Calculated properties

At the PBEsol level, GaAl$_7$N$_8$ (Pmm2) (ε_[001] = +0.5%, uniaxial) shows a maximum first-shell bond length around gallium of 1.947 Å and an average transverse strain of -0.176 %.